Within r2SCAN, rhombohedral lead molybdenum sulfide [R-3] (remark: the magnetic order is undecided) is found to have a net magnetic moment μ of 0.10 μ_B/atom.
cubic La-Mg-Zn compound LaMgZn$_{2}$ [Fm-3m] was studied in r2SCAN, where its electrical resistivity due to phonon scattering at 300 K in the direction of highest conductivity, calculated with r²SCAN equals 18.30 micro-ohm cm, its resistivity ratio of the least conductive to the most conductive direction at the r2SCAN level equals 1, its Ziman resistivity ρ$_{e}$-ph at T = 77 K (r²SCAN) equals 3.53 micro-ohm cm, its phonon-limited temperature coefficient of resistivity α (r2SCAN, 300 K) equals 0.35 % per K, its electron transport lifetime τ$_{tr}$ at 300 K (Drude model, r2SCAN) equals 10.4 fs and its r2SCAN plasma frequency equals 5.08 eV.
Within r²SCAN+rVV10, Li2TiS3 [C2/c] is found to have a theoretical density of 2.70 g/cm3, a formation energy with respect to competing phases of -40 meV atom⁻¹ and an E$_{coh}$ of 4.46 eV per atom.
orthorhombic SrCaSi (strontium calcium silicide) [Pnma] was studied in r²SCAN+rVV10, where its theoretical density equals 2.88 g/cm3, its formation energy with respect to competing phases equals -19 meV atom⁻¹ and its E$_{coh}$ equals 3.55 eV per atom.
rhombohedral Ag$_{5}$Ge (silver germanide) [R32] was studied in r2SCAN, where its net magnetic moment μ equals 0.00 μ_B/atom.
Within r²SCAN+D4, trigonal GeAsTe$_{4}$I$_{3}$ [P3m1] is found to have an average volume per atom of 34.3 Å^3/atom.
orthorhombic RbAs (rubidium arsenide) [P2$_{1}$2$_{1}$2$_{1}$] was studied in r2SCAN, where its net magnetic moment μ equals 0.00 μ_B/atom.
Within r²SCAN with the coupling to phonons, rhombohedral Ti-Nb-Ga compound TiNb$_{8}$Ga [R3m] is found to have a r2SCAN Sommerfeld coefficient of 56.56 mJ/(mol K²).
monoclinic CdSn$_{9}$Sb$_{2}$O$_{24}$ [P2] was studied in r2SCAN, where its formation energy per atom equals -1.76 eV per atom.
Li2SrAg2 [I4/mmm] was studied in r2SCAN, where its theoretical density equals 4.48 g/cm3, its formation energy with respect to competing phases equals 19 meV atom⁻¹, its E$_{coh}$ equals 2.32 eV per atom and its electronic DOS g(E$_{F}$) equals 0.45 per eV per atom.
monoclinic SnPO$_{3}$F$_{3}$ [P2/c] was studied in r²SCAN+rVV10, where its theoretical density equals 3.83 g/cm3 and its E$_{coh}$ equals 4.69 eV per atom.
Within r²SCAN, of the electrons alone, at long wavelengths, CsLa2CuSe4 [Cmcm] is found to have a refraction index of 2.483 and an optical birefringence of 0.210.